Computed values

Calculations on the aqueous reaction H3PO4 + Si(OH)3(OHf(OH)3) → P(O)(OH)2(OHf(OH)3) + Si(OH)4 (undissociated molecules at 1 mol/L in pure water, no explicit solvent) with PBE0-D3(BJ)/SMD//B3LYP-D4 (remark: checked against only a few measurements) yield a ΔG_rxn at 25 °C of -11.7 kJ mol⁻¹.
With r²SCAN+rVV10, we obtain for O3 adsorbed on Si0.5Ge0.5(100)-(2×1), with one Cl on each dimer atom (coverage 0.82 per nm², intact) (remark: not checked against measurements; one random arrangement of the alloy; at best metastable, as a reacted form is lower in r2SCAN+rVV10; a bond of the surface opens) an adsorption energy (negative if bound) of -1.52 eV.
With transition-state theory on r²SCAN+rVV10, we obtain for the reaction C6H9* + H2O → hexyne + OH* at a full inhibitor layer of 3-hexyne (bound by hexyne → C6H9* + ½ H2; 3.2 per nm²) on clean Ru(0001) (1.57 nm² cell, gas at 10 Pa) (remark: this method missed its lab check on layers' densities and losses; a higher saddle may lie on the way) an activation energy for reaction out of the adsorbed state from the Arrhenius equation at 250 °C of 0.73 eV, a log10 of the first-order pre-exponential factor for reaction of the adsorbed species in s⁻¹ at 250 °C of 12.7, a log10 of the surface reaction rate constant relative to the adsorbed state, k in s⁻¹, T = 250 °C of 5.7, a log k_b (base 10, backward reaction, s⁻¹) at 250 °C of 4.0 and a log10 of the probability of reaction per gas-surface collision at 250 °C of -18.5.
Calculations on an O atom (bonded to 4 In at 2.06 to 2.34 Å) in amorphous In2O3 (a-In2O3) (defect-free, quenched sample 3) with HSE06 on r²SCAN geometries (remark: such values missed their lab check; a learned potential made the glass) yield a nuclear quadrupole coupling constant C_Q of ¹⁷O of 2.83 MHz.
With LAK on r²SCAN geometries, we obtain for an In atom (bonded to 6 O at 2.09 to 2.57 Å) in non-crystalline In–Ga–Zn oxide with [In]:[Ga]:[Zn] = 10:1:1 (defect-free, quenched sample 1) (remark: such values missed their lab check, which had only other elements; a learned potential made the glass) a C_Q(¹¹⁵In) of 205 MHz.
With RPBE at r²SCAN's lattice, we obtain for C_i in wurtzite aluminum nitride (charge +4, C3v symmetry) an average distance between the defect C atom and 3 neighboring N atoms of 1.394 angstrom.
With scalar-relativistic MP2, we obtain for an isolated system of one neutral niobium atom and one neutral lanthanum atom (lowest electronic state found, relative to the separate atoms) (remark: not checked against measurements; far from CCSD(T), as second order isn't enough) an interaction energy at a separation of 1.6 Å of 14.69 eV and an interaction energy at a separation of 1.8 Å of 1.999 eV.
With r²SCAN-D4//PBE0-D3(BJ), we obtain for the gas-phase reaction TaCl4(SH) → TaCl4 + SH (remark: not checked against measurements) a bond dissociation energy at 298 K (as an enthalpy) of 283.1 kJ mol⁻¹.
Calculations on a (001) superlattice composed of the perovskites SrTiO3 and BaTiO3 (1 and 1 cation planes in turn, stress-free, space group Cm, pseudocubic axes a ≤ b) with r²SCAN+rVV10 (remark: not checked against measurements; omits the quantum motion that keeps real SrTiO3 non-polar) yield an average polar displacement of Ti along a of 0.076 angstrom, an average polar displacement of Ti along b of 0.076 angstrom and a mean polar displacement Δ_Ti along c of 0.076 angstrom.
With r²SCAN+rVV10, we obtain for wurtzite Zn0.67Mg0.33O with Y on 4.17% of the cation sites and compensating vacancies on 2.08% of the cation sites (stress-free, one quasi-random Zn29Mg16Y2O48 cell, single domain) (remark: not checked against measurements) a C11 of 193 GPa, a C12 of 119 GPa, a C13 of 102 GPa, a C33 of 163 GPa and a C44 of 43 GPa.
With B3LYP-D4/C-PCM, we obtain for the second transition state (TS2) on the pathway in which HF2⁻ attacks SiF3-GeH3 (a cluster representing SiGe) in water and breaks its Si–Ge bond (3 further explicit waters, etchant at 1 mol/L, associative path; at this point: Si-F forms and H transfer) a length of the Si–Ge bond to the leaving group of 2.408 angstrom, a magnitude of the unstable-mode frequency of 151 cm^-1, a Si···F distance for the bond being formed of 2.373 angstrom and an attack angle relative to the bond to the leaving group of 79 °.
Calculations on vacancy-compensated P21/c ZrO2 with 6.25 cation% Sr and 3.12% of the O sites empty (dopants filling adjacent cation layers in sequence, layer normal along c of the polar phase) (stress-free, Zr30Sr2O62 cell) with r²SCAN+rVV10 (remark: not checked against measurements) yield a bulk modulus (Voigt–Reuss–Hill average) of 176 GPa and a shear modulus (Voigt–Reuss–Hill average) of 84 GPa.
Calculations on one Cr atom on free-standing pristine monolayer 1T-PtS2 with RPBE on r²SCAN+rVV10 geometries (remark: not checked against measurements; a trap on the path costs more to leave; assumes that the spin changes freely) yield a penetration barrier through the sheet from the landing site of 1.36 eV.
With HSE, we obtain for ScAu (Pm-3m) (r2SCAN structure) (remark: the lattice has imaginary phonons at 295 K in one or more functionals) a v_F (Fermi-surface average) of 8.58 ×10⁵ m/s.
With LDA on r²SCAN+rVV10 geometries, we obtain for a slab model of the cubic HfO2 (111) surface (Fm-3m, free-standing, 2 cation layers) (bare) (remark: not checked against measurements) a specific surface energy (mean of both faces) of 1.26 J m⁻², an energy above the bulk monoclinic (P21/c) polymorph of 1030.7 meV per cation, an E_rel of the parent crystal (reference: bulk monoclinic P21/c) of 166.0 meV per cation and a magnitude of the vacuum-level step across the film of 0.00 eV.
With HSE06 on r²SCAN geometries, we obtain for a Ga atom (neighbours O at 1.87, 1.88 and 1.97 Å; H at 1.57 Å; nearest metal Ga at 3.07 Å; 1.57 Å from the defect) at interstitial H (charge -1; as H on metal; nearest metals Ga at 1.6 Å, Ga at 2.2 Å, Ga at 2.5 Å, Ga at 2.6 Å and Ga at 3.2 Å) in amorphous Ga2O3 (a-Ga2O3) (remark: such values missed their lab check; a learned potential made the glass; usually not the lowest form at this charge; includes a lasting rearrangement of the glass) a ⁷¹Ga NMR quadrupolar coupling parameter C_Q of 25.5 MHz and an EFG asymmetry parameter η of 0.06.
Calculations on an O atom (bonded to 4 In; 3.93 Å from the defect) at an O vacancy (charge +2; the missing O was bonded to 2 In and 2 Zn; nearest metals Zn at 2.3 Å, In at 2.5 Å, In at 2.7 Å, Zn at 3.1 Å and Zn at 3.2 Å) in amorphous In-Zn oxide (In:Zn = 1:1) with LAK on r²SCAN geometries (remark: such values missed their lab check; a learned potential made the glass) yield a nuclear quadrupole coupling constant C_Q of ¹⁷O of 1.36 MHz.
With ωB97M-V//ωB97X-D3(BJ), we obtain for gaseous Si(NMe2)2(OH) (name: bis(dimethylamido)(hydroxo)silicon) (remark: not checked against measurements) an IP_vert of 6.79 eV, an IP_ad of 5.29 eV, an electron affinity at the fixed neutral geometry of 0.40 eV, an adiabatic electron affinity of 1.20 eV and an anion vertical detachment energy of 1.98 eV.
With r²SCAN, we obtain for an O atom (bonded to 5 In; 3.21 Å from the defect) at an O vacancy (charge 0; the missing O was bonded to 4 In; nearest metals In at 1.9 Å, In at 2.1 Å, In at 2.2 Å, In at 2.6 Å and In at 3.6 Å) in amorphous In-Ga oxide (In:Ga = 2:1) (remark: such values missed their lab check; a learned potential made the glass; it may ionize in a larger cell) a nuclear quadrupole coupling constant C_Q of ¹⁷O of -2.05 MHz and an EFG asymmetry parameter η of 0.62.
Calculations on the gas-phase dissociation AsCl2(OEt) → AsCl(OEt) + Cl with r²SCAN-D4//ωB97X-D3(BJ) (remark: not checked against measurements) yield a bond cleavage energy at 0 K of 3.42 eV.
With LDA on r²SCAN+rVV10 geometries, we obtain for an isolated slab with 5 metal-atom layers built from bulk P21/c Hf0.5Zr0.5O2 in the (111) orientation (Hf and Zr in alternate planes, 2×1 cell, bare) (remark: not checked against measurements) a specific surface energy (mean of both faces) of 1.58 J m⁻², an energy above the bulk monoclinic (P21/c) polymorph of 482.7 meV per cation and a magnitude of the vacuum-level step across the film of 0.01 eV.
Calculations on the gas-phase ion-pair formation e⁻ + AuMe(N2) → Au(N2)⁻ + CH3⁺ + e⁻ with CCSD(T)//ωB97X-D3(BJ) (remark: not checked against measurements) yield a thermochemical threshold E_th(0 K) of 10.70 eV.
Calculations on the reaction CH2CHC* → CHCHC* + H* on Si-terminated TaSi2(10-12) with harmonic transition-state theory on RPBE//rev-vdW-DF2 (remark: the surface itself rearranges) yield a log10(k_1/s⁻¹), forward step, T = 200 °C of 6.8, a log10(k_1/s⁻¹), forward step, T = 300 °C of 7.8, a log10(k_1/s⁻¹), forward step, T = 400 °C of 8.6 and a log10 of the reverse rate constant in s⁻¹ at 300 °C, per site at unit coverages of 4.6.
With ωB97M-V//ωB97X-D3(BJ), we obtain for H loss from OsH3⁺ to give OsH2⁺ in the gas phase (remark: not checked against measurements) a ΔE of dissociation at 0 K of 2.86 eV.